First-principles data

r²SCAN gives the Hf–Si complex (Hf<sub>Al</sub>–Si<sub>Al</sub>) in theta-Al<sub>2</sub>O<sub>3</sub> (most favourable atomic arrangement for each defect charge) (remark: not checked against measurements) a relaxation volume for q = -1, E<sub>F</sub> at the VBM of 13.8 Å³ and a relaxation volume in charge state -1 with the Fermi level at the conduction band minimum of 6.6 Å³.